KLi2NbO4 [Cc] / r2SCANh / theoretical bandgap energy 6.06 eV
Na2Ga4O7 [P-3] / DFT-r2SCAN / theoretical direct band gap 3.33 eV
AlN₄Cl₃ [C2/c, #15] / r2SCAN+D4 / mass density 1.68 g/cm3 / formation energy ΔEcp relative to the most competing phases 64 meV atom⁻¹
KAuH₂ [I4/mcm, #140] / r2SCAN+rVV10 / formation energy per atom -0.29 eV per atom
LiLu₃O₅ [Cmcm, #63] / DFT-HSE06 / theoretical bandgap energy 4.76 eV
YZn₉ [P6/mmm, #191], without spin polarization / DFT-r2SCAN / mass density 7.13 g/cm3 / cohesive energy per atom 1.86 eV per atom / D(EF) 0.37 per eV per atom
Ca6Ag4Zn3 [Cmmm] / DFT-r2SCAN / average volume per atom 27.2 Å^3/atom
CuVN₂ [I4̄2d, #122] / r2SCAN+rVV10 / formation energy per atom -0.59 eV per atom